Simulation summary

Task: estimate the HSE06 result for monoclinic HfZr$_2$MoN$_4$ in No. 10.
Answer: formation energy from the elements -1.43 eV/atom

Q: What does r2SCAN give for Sr2SnAgN in P4/mmm?
A: The ρ$_{calc}$ is 5.562 g cm⁻³, the mean nearest-neighbour distance is 2.642 Å, the a is 5.252 Å, the c lattice constant is 4.502 Å and the mean bond length between the Sn site and its 2 nearest neighbours is 2.251 Å.

Q: What does PBEsol give for Pd9Ag2Au in P-3m1?
A: The formation energy from the elements is -0.03 eV/atom.

Q: What does PBEsol give for monoclinic Sr$_2$TiZrO$_6$ in No. 12?
A: The V/N is 12.7 Å³/atom.